Relaxed structures from a DFT study of O on As's site at the Ga core of the Frank partial of vacancy type in GaAs (F-43m)

They can include metastable forms and reference structures, such as a clean host or a free molecule. Learned potentials proposed many of the starting structures, and made any amorphous part.

The defect in the dipole's cell (As307Ga308O, charge +1), relaxed in r2SCAN:
616
Lattice="21.3215 -21.2769 -1.8854 20.0624 21.2769 1.9412 0 0 16.0337" pbc="T T T"
As 23.963 -11.874 0.049
Ga 26.281 -11.048 0.026
As 26.28 -8.589 0.03
Ga 28.524 -7.63 -0.004
As 33.058 -7.513 0.025
Ga 7.861 -6.632 0.043
Ga 35.278 -6.368 0.029
As 28.497 -5.22 0.018
Ga 24.017 -4.536 0.041
As 7.91 -4.163 0.032
Ga 30.537 -3.907 -0.008
As 35.299 -3.813 -0.004
Ga 10.275 -3.608 -0.032
Ga 3.347 -2.955 0.029
As 24.126 -2.103 0.042
Ga 26.389 -1.217 0.016
As 3.48 -0.471 0.041
As 19.105 -18.336 0.09
Ga 21.491 -17.572 0.093
As 21.579 -15.11 0.072
Ga 23.936 -14.337 0.059
Ga 16.963 -14.051 0.077
As 17.01 -11.596 0.071
Ga 19.357 -10.925 0.065
Ga 12.426 -10.378 0.078
As 19.386 -8.479 0.063
As 12.444 -7.927 0.09
Ga 21.707 -7.742 0.053
Ga 14.815 -7.376 0.059
As 21.718 -5.298 0.054
As 14.851 -4.947 0.062
Ga 17.198 -4.321 0.068
Ga 37.635 -2.827 0.087
As 17.258 -1.905 0.09
Ga 29.613 -1.682 0.077
Ga 19.574 -1.17 0.069
Ga 12.706 -0.593 0.096
As 37.579 -0.321 0.126
As 30.676 0.504 0.093
Ga 14.969 2.111 0.217
Ga 35.208 0.678 0.312
As 12.612 1.736 0.874
Ga 9.469 7.545 1.783
As 7.352 6.173 1.938
As 14.094 7.638 1.922
As 9.524 10.001 1.873
As 16.308 11.007 1.946
Ga 11.684 11.279 1.905
Ga 27.45 -14.306 2.035
As 27.456 -11.808 2.04
Ga 29.669 -10.674 2.014
As 29.705 -8.22 2.032
Ga 25.15 -7.765 2.04
Ga 31.841 -6.948 2.04
As 25.156 -5.313 2.042
As 31.767 -4.457 2.042
Ga 27.413 -4.385 2.025
As 4.497 -3.833 2.033
Ga 6.888 -3.163 2.034
As 27.756 -1.954 2.026
Ga 23.012 -1.243 2.049
As 7.161 -0.651 2.023
Ga 4.799 0.317 2.021
O 34.17 0.522 2.036
Ga 32.215 1.106 2.026
As 23.012 1.183 2.044
Ga 25.322 1.954 2.031
As 4.961 2.817 2.01
Ga 7.371 3.599 2.018
As 32.195 3.581 2.018
Ga 34.553 4.182 2.021
As 25.313 4.362 2.022
As 18.546 4.521 2.043
Ga 27.655 4.94 2.018
Ga 20.832 5.304 2.025
As 34.66 6.629 2.012
As 27.728 7.372 2.004
As 20.848 7.743 1.992
Ga 30.103 7.885 2.007
Ga 23.161 8.483 1.996
Ga 16.34 8.565 1.961
As 30.122 10.339 1.999
As 23.186 10.927 1.981
Ga 25.526 11.609 1.988
Ga 18.611 11.858 1.963
As 25.558 14.057 1.977
As 18.632 14.317 1.954
Ga 20.973 15.104 1.966
As 21.035 17.564 1.956
As 22.671 -18.407 2.101
Ga 17.947 -17.457 2.083
As 25.108 -15.153 2.067
As 18.063 -14.983 2.078
Ga 20.426 -14.262 2.077
As 20.48 -11.801 2.068
As 13.545 -11.296 2.077
Ga 22.816 -11.039 2.057
Ga 15.901 -10.692 2.077
As 22.842 -8.581 2.054
As 15.925 -8.246 2.076
As 8.955 -7.555 2.056
Ga 18.273 -7.609 2.069
Ga 11.305 -6.948 2.066
As 18.302 -5.175 2.073
As 11.322 -4.466 2.071
Ga 20.616 -4.446 2.061
Ga 13.734 -4.107 2.068
Ga 34.063 -3.721 2.05
As 20.705 -2.011 2.064
As 13.714 -1.714 2.076
Ga 16.093 -1.075 2.082
Ga 38.944 0.457 2.051
As 16.27 1.315 2.094
Ga 18.538 2.092 2.063
Ga 13.999 5.245 2.126
As 11.573 4.73 2.534
As 12.755 1.496 3.389
As 10.847 6.865 3.661
Ga 35.208 0.682 3.767
Ga 29.613 -1.681 3.948
Ga 12.898 8.251 3.906
As 12.889 10.683 3.924
As 15.151 14.21 3.943
As 17.504 17.589 3.948
As 19.955 20.877 3.949
Ga 26.268 -11.048 4.048
As 26.271 -8.587 4.049
As 12.445 -7.916 4.048
Ga 28.499 -7.597 4.04
As 33.063 -7.528 4.049
As 28.483 -5.197 4.04
Ga 3.347 -2.959 4.03
Ga 37.635 -2.826 4.032
Ga 26.392 -1.224 4.045
As 3.485 -0.475 4.002
As 37.578 -0.32 3.975
Ga 1.146 0.399 3.997
As 30.678 0.504 3.957
As 26.45 1.156 4.033
Ga 21.88 2.021 4.049
Ga 15.053 2.105 4.03
As 8.552 2.61 4.046
As 35.605 3.154 4.004
Ga 3.742 3.648 3.996
As 28.751 4.124 4.033
As 21.924 4.455 4.036
Ga 24.229 5.196 4.04
Ga 17.439 5.338 4.047
As 31.213 6.968 4.02
Ga 33.57 7.531 4.032
As 24.275 7.626 4
As 17.442 7.771 3.987
Ga 26.613 8.282 3.988
Ga 19.737 8.582 3.998
As 26.641 10.716 3.987
As 19.747 11.032 3.975
Ga 29.013 11.263 4.001
Ga 15.131 11.731 3.952
Ga 22.073 11.797 3.984
As 22.115 14.254 3.973
Ga 24.47 14.971 3.984
Ga 17.464 15.114 3.957
Ga 19.875 18.401 3.958
As 19.088 -18.333 4.092
Ga 21.484 -17.581 4.103
As 21.572 -15.117 4.084
Ga 23.93 -14.344 4.075
Ga 16.943 -14.087 4.084
As 23.954 -11.879 4.064
As 17 -11.625 4.076
Ga 19.347 -10.939 4.073
Ga 12.431 -10.367 4.067
As 19.382 -8.491 4.07
Ga 21.705 -7.749 4.06
Ga 14.812 -7.356 4.087
Ga 7.853 -6.628 4.061
Ga 35.28 -6.373 4.082
As 21.719 -5.305 4.062
As 14.841 -4.921 4.096
Ga 24.019 -4.54 4.05
Ga 17.194 -4.318 4.078
As 7.895 -4.157 4.064
Ga 30.535 -3.903 4.087
As 35.301 -3.82 4.106
As 24.127 -2.107 4.052
As 17.258 -1.901 4.069
Ga 19.573 -1.164 4.058
Ga 12.711 -0.787 4.137
Ga 8.239 0.111 4.149
As 19.58 1.266 4.092
As 15.177 4.497 4.088
Ga 31.13 4.515 4.051
Ga 10.264 -3.633 4.178
Ga 11.03 3.082 4.252
Ga 28.694 1.818 4.749
As 10.35 -1.215 4.818
Ga 9.556 7.301 5.787
As 9.589 9.848 5.834
As 34.123 -0.316 5.898
As 7.34 6.136 5.902
As 13.996 7.507 5.941
Ga 11.683 11.256 5.933
Ga 27.486 -14.321 6.048
As 27.48 -11.814 6.038
Ga 29.708 -10.689 5.958
As 29.763 -8.209 6.008
Ga 31.882 -6.825 6.041
Ga 27.408 -4.374 6.049
As 4.46 -3.848 6.044
Ga 34.021 -2.943 6.044
As 27.788 -1.948 6.027
Ga 4.652 0.337 6.031
Ga 38.881 0.469 6.019
Ga 31.94 0.871 6.032
As 22.976 1.171 6.045
Ga 25.259 1.915 6.027
As 4.943 2.818 6
As 32.151 3.42 6.029
Ga 7.371 3.592 6.019
Ga 34.511 4.058 6.04
As 25.352 4.344 6.024
Ga 27.68 5.06 6.02
Ga 20.817 5.292 6.042
As 34.645 6.54 6.027
As 27.715 7.459 6.01
As 20.861 7.735 5.999
Ga 30.105 7.903 6.019
Ga 16.252 8.497 5.983
Ga 23.172 8.482 6.004
As 30.129 10.353 6.01
As 23.187 10.924 5.99
As 16.284 10.96 5.966
Ga 25.531 11.589 5.998
Ga 18.589 11.835 5.977
As 25.557 14.042 5.992
As 18.622 14.301 5.965
Ga 20.966 15.095 5.973
As 21.034 17.559 5.966
As 22.674 -18.404 6.112
Ga 17.924 -17.477 6.097
As 25.127 -15.152 6.075
As 18.053 -14.999 6.089
Ga 20.415 -14.27 6.086
As 20.473 -11.808 6.078
As 13.534 -11.298 6.08
Ga 22.808 -11.04 6.068
Ga 15.895 -10.716 6.081
As 22.837 -8.582 6.066
As 15.924 -8.273 6.077
Ga 25.144 -7.761 6.055
As 8.968 -7.563 6.063
Ga 18.269 -7.619 6.076
Ga 11.353 -7.077 6.08
As 25.153 -5.309 6.056
As 18.297 -5.186 6.078
As 11.408 -4.652 6.086
Ga 20.61 -4.455 6.066
As 31.884 -4.304 6.059
Ga 13.745 -4.003 6.103
Ga 6.828 -3.164 6.066
As 20.678 -2.021 6.068
As 13.86 -1.561 6.145
Ga 22.991 -1.256 6.054
Ga 16.214 -1.033 6.09
As 6.913 -0.636 6.085
As 16.073 1.368 6.136
Ga 18.406 2.107 6.082
As 18.518 4.532 6.071
Ga 13.903 5.06 6.076
As 12.109 3.421 6.387
Ga 28.656 1.817 7.243
As 10.379 -1.178 7.345
As 10.702 6.844 7.846
Ga 12.831 8.171 7.941
As 12.875 10.632 7.943
As 17.478 17.612 7.943
As 19.934 20.889 7.934
Ga 26.282 -11.046 8.046
As 26.285 -8.588 8.05
Ga 28.531 -7.625 8.027
As 28.509 -5.215 8.037
Ga 10.274 -3.607 7.987
Ga 3.337 -2.953 8.046
Ga 29.554 -1.708 8.042
Ga 26.39 -1.225 8.02
Ga 8.322 0.206 7.966
Ga 1.121 0.403 8.023
As 30.558 0.484 8.032
Ga 35.357 0.526 7.999
As 26.439 1.155 8.02
As 8.579 2.816 8.047
As 35.606 3.057 8.027
Ga 3.758 3.649 8.004
As 28.744 4.113 8.002
As 21.934 4.45 8.04
Ga 31.125 4.494 8.016
Ga 24.236 5.191 8.014
As 31.21 6.951 8.018
Ga 33.567 7.514 8.028
As 24.274 7.622 8.013
As 17.452 7.772 7.985
Ga 26.613 8.272 8.033
Ga 19.744 8.581 7.993
As 26.638 10.707 8.013
As 19.747 11.03 7.983
Ga 29.006 11.26 8.012
Ga 15.112 11.718 7.967
Ga 22.071 11.793 7.991
As 15.149 14.205 7.978
As 22.104 14.249 7.982
Ga 24.454 14.96 7.989
Ga 17.456 15.132 7.957
Ga 19.859 18.41 7.959
As 19.089 -18.33 8.107
Ga 21.48 -17.575 8.11
As 21.575 -15.113 8.089
Ga 23.933 -14.338 8.077
Ga 16.94 -14.091 8.094
As 23.963 -11.875 8.067
As 16.997 -11.627 8.087
Ga 19.344 -10.942 8.082
Ga 12.425 -10.387 8.095
As 19.378 -8.493 8.08
As 12.443 -7.934 8.107
Ga 21.7 -7.75 8.07
As 33.065 -7.476 8.051
Ga 14.813 -7.379 8.076
Ga 7.859 -6.631 8.061
Ga 35.255 -6.263 8.067
As 21.713 -5.305 8.071
As 14.85 -4.95 8.079
Ga 24.012 -4.541 8.059
Ga 17.197 -4.323 8.084
As 7.909 -4.163 8.051
Ga 30.551 -3.896 8.063
As 35.259 -3.723 8.053
Ga 37.619 -2.845 8.066
As 24.125 -2.108 8.054
As 17.26 -1.906 8.107
Ga 19.577 -1.171 8.086
Ga 12.706 -0.592 8.113
As 3.464 -0.468 8.052
As 37.692 -0.349 8.055
As 19.593 1.258 8.053
Ga 21.893 2.015 8.054
As 15.12 4.514 8.119
Ga 17.396 5.342 8.081
Ga 14.971 2.111 8.236
Ga 10.73 4.339 8.164
As 12.614 1.738 8.89
Ga 9.468 7.553 9.803
As 14.097 7.638 9.944
As 9.527 10.013 9.893
Ga 11.681 11.309 9.93
Ga 29.68 -10.637 10.031
As 29.755 -8.172 10.048
Ga 27.411 -4.389 10.041
As 4.49 -3.829 10.049
As 27.743 -1.958 10.043
As 7.149 -0.649 10.041
Ga 4.781 0.318 10.038
Ga 31.884 1 10.043
Ga 25.336 1.952 10.047
As 4.955 2.817 10.027
As 32.151 3.483 10.036
Ga 7.368 3.601 10.036
Ga 34.532 4.036 10.039
As 25.312 4.358 10.038
Ga 27.657 4.918 10.034
Ga 20.835 5.302 10.043
As 7.352 6.176 9.956
As 34.648 6.525 10.029
As 27.73 7.355 10.02
As 20.85 7.742 10.01
Ga 30.102 7.876 10.023
Ga 23.163 8.481 10.013
Ga 16.341 8.568 9.984
As 30.121 10.332 10.016
As 23.186 10.926 10
As 16.309 11.011 9.977
Ga 25.525 11.607 10.006
Ga 18.609 11.868 9.98
As 25.557 14.056 9.996
As 18.625 14.328 9.971
Ga 20.967 15.11 9.982
As 21.024 17.571 9.972
As 22.663 -18.405 10.121
Ga 17.926 -17.478 10.115
As 25.109 -15.15 10.084
As 18.056 -15.001 10.098
Ga 20.419 -14.271 10.095
Ga 27.452 -14.297 10.052
As 20.475 -11.809 10.085
As 27.467 -11.795 10.056
As 13.544 -11.319 10.086
Ga 22.811 -11.043 10.073
Ga 15.897 -10.702 10.09
As 22.839 -8.585 10.07
As 15.922 -8.254 10.091
Ga 25.148 -7.768 10.056
As 8.955 -7.556 10.071
Ga 18.27 -7.614 10.084
Ga 11.304 -6.948 10.079
Ga 31.885 -6.804 10.057
As 25.153 -5.316 10.059
As 18.3 -5.179 10.089
As 11.322 -4.466 10.087
Ga 20.614 -4.448 10.077
As 31.892 -4.292 10.058
Ga 13.734 -4.107 10.083
Ga 6.882 -3.161 10.051
Ga 34.041 -2.929 10.064
As 20.71 -2.013 10.08
As 13.715 -1.714 10.092
Ga 23.02 -1.247 10.066
Ga 16.096 -1.076 10.099
As 34.07 -0.297 10.055
Ga 38.931 0.471 10.067
As 23.024 1.179 10.061
As 16.275 1.314 10.111
Ga 18.544 2.09 10.079
As 18.549 4.518 10.06
Ga 14 5.245 10.146
As 11.574 4.734 10.554
As 12.756 1.497 11.405
As 10.848 6.871 11.678
Ga 12.897 8.262 11.922
As 12.889 10.696 11.94
Ga 28.507 -7.591 12.042
Ga 30.549 -3.892 12.049
Ga 3.338 -2.956 12.047
Ga 29.551 -1.706 12.023
As 3.468 -0.472 12.025
Ga 1.122 0.401 12.025
Ga 15.056 2.103 12.046
Ga 3.738 3.65 12.014
As 31.21 6.95 12.032
Ga 33.571 7.5 12.031
As 24.277 7.623 12.017
As 17.447 7.768 12.004
Ga 26.616 8.275 12.003
Ga 19.738 8.587 12.014
As 26.641 10.711 12.002
As 19.746 11.038 11.992
Ga 29.012 11.262 12.015
Ga 15.122 11.767 11.969
Ga 22.072 11.801 12
As 15.134 14.253 11.96
As 22.11 14.26 11.989
Ga 24.465 14.974 12
Ga 17.453 15.134 11.973
As 17.479 17.605 11.965
Ga 19.852 18.403 11.975
As 19.942 20.881 11.965
As 19.088 -18.333 12.127
Ga 21.484 -17.58 12.127
As 21.573 -15.116 12.102
Ga 23.931 -14.342 12.091
Ga 16.942 -14.087 12.098
As 23.956 -11.877 12.079
As 17 -11.625 12.091
Ga 26.27 -11.045 12.061
Ga 19.347 -10.939 12.089
Ga 12.432 -10.367 12.07
As 26.277 -8.585 12.062
As 19.381 -8.491 12.086
As 12.446 -7.917 12.059
Ga 21.704 -7.75 12.076
As 33.07 -7.488 12.057
Ga 14.813 -7.356 12.1
Ga 7.853 -6.628 12.075
Ga 35.257 -6.264 12.076
As 21.717 -5.305 12.078
As 28.496 -5.192 12.054
As 14.842 -4.921 12.111
Ga 24.017 -4.542 12.066
Ga 17.194 -4.318 12.094
As 7.894 -4.156 12.079
As 35.258 -3.724 12.08
Ga 37.619 -2.843 12.086
As 24.129 -2.109 12.075
As 17.26 -1.901 12.085
Ga 19.576 -1.165 12.074
Ga 26.396 -1.228 12.072
As 37.691 -0.347 12.08
As 30.558 0.485 12.053
Ga 35.356 0.528 12.111
As 26.436 1.152 12.073
As 19.587 1.264 12.109
Ga 21.89 2.018 12.067
As 8.552 2.611 12.062
As 35.606 3.06 12.058
As 28.744 4.109 12.066
As 15.181 4.495 12.105
As 21.927 4.452 12.054
Ga 31.125 4.493 12.053
Ga 24.232 5.192 12.059
Ga 17.442 5.336 12.063
Ga 10.264 -3.633 12.193
Ga 12.711 -0.786 12.152
Ga 8.236 0.112 12.163
Ga 11.03 3.083 12.268
As 10.349 -1.215 12.831
Ga 28.655 1.818 12.839
Ga 9.556 7.311 13.801
As 9.593 9.861 13.848
As 7.342 6.14 13.917
Ga 11.681 11.287 13.94
Ga 29.709 -10.688 13.972
As 29.763 -8.208 14.017
Ga 4.652 0.338 14.047
As 4.944 2.819 14.015
As 32.151 3.42 14.042
Ga 7.371 3.594 14.033
Ga 34.511 4.058 14.043
As 25.353 4.345 14.048
Ga 27.68 5.061 14.044
As 34.645 6.54 14.041
As 13.997 7.507 13.952
As 27.715 7.459 14.029
As 20.862 7.735 14.014
Ga 30.105 7.903 14.026
Ga 16.252 8.5 13.993
Ga 23.172 8.483 14.019
As 30.13 10.353 14.021
As 23.187 10.925 14.005
As 16.285 10.965 13.969
Ga 25.531 11.589 14.011
Ga 18.588 11.845 13.992
As 25.557 14.043 14.005
As 18.615 14.313 13.982
Ga 20.959 15.101 13.99
As 21.022 17.566 13.983
As 22.684 -18.405 14.132
Ga 17.944 -17.455 14.128
As 25.129 -15.15 14.092
As 18.06 -14.981 14.109
Ga 20.422 -14.261 14.103
Ga 27.488 -14.32 14.064
As 20.477 -11.8 14.094
As 27.48 -11.813 14.052
As 13.535 -11.276 14.089
Ga 22.812 -11.036 14.083
Ga 15.899 -10.705 14.094
As 22.839 -8.578 14.08
As 15.927 -8.265 14.093
Ga 25.146 -7.759 14.066
As 8.969 -7.562 14.077
Ga 18.272 -7.614 14.091
Ga 11.354 -7.078 14.093
Ga 31.882 -6.824 14.051
As 25.154 -5.308 14.07
As 18.298 -5.182 14.094
As 11.408 -4.652 14.1
Ga 20.612 -4.452 14.083
Ga 27.41 -4.374 14.059
As 31.884 -4.303 14.051
Ga 13.746 -4.003 14.118
As 4.46 -3.848 14.057
Ga 6.829 -3.164 14.08
Ga 34.02 -2.94 14.081
As 20.679 -2.02 14.086
As 27.789 -1.947 14.077
Ga 22.992 -1.255 14.075
Ga 16.214 -1.034 14.105
As 6.913 -0.636 14.1
Ga 38.879 0.47 14.115
Ga 31.94 0.871 14.054
As 22.976 1.171 14.073
Ga 25.258 1.916 14.066
Ga 18.407 2.105 14.096
As 18.52 4.53 14.087
Ga 13.905 5.06 14.089
Ga 20.818 5.292 14.058
As 13.861 -1.561 14.16
As 34.124 -0.314 14.212
As 16.073 1.367 14.152
As 12.111 3.421 14.401
Ga 28.693 1.82 15.333
As 10.38 -1.18 15.358
As 10.702 6.843 15.857
Ga 12.831 8.172 15.949
As 12.876 10.632 15.944
As 15.148 14.207 15.944
Ga 8.325 0.206 15.98
Ga 3.764 3.651 16.021
As 28.751 4.13 16.035
Ga 31.13 4.517 16.017
Ga 24.234 5.195 16.034
As 31.213 6.97 16.03
Ga 33.566 7.546 16.028
As 24.273 7.625 16.03
As 17.451 7.771 15.995
Ga 26.612 8.28 16.047
Ga 19.743 8.581 16.007
As 26.638 10.713 16.028
As 19.747 11.03 15.995
Ga 29.008 11.261 16.026
Ga 15.112 11.719 15.965
Ga 22.072 11.794 16.006
As 22.104 14.249 15.995
Ga 24.455 14.96 16.003
Ga 17.456 15.132 15.987
As 17.478 17.613 15.986
Ga 19.858 18.411 15.988
As 19.933 20.89 15.995
Ga 1.144 0.401 16.051
As 26.451 1.161 16.06
As 19.586 1.259 16.071
Ga 21.883 2.018 16.073
As 8.58 2.816 16.062
As 35.605 3.149 16.079
As 15.12 4.513 16.133
As 21.932 4.452 16.057
Ga 17.395 5.341 16.094
Ga 10.73 4.338 16.177
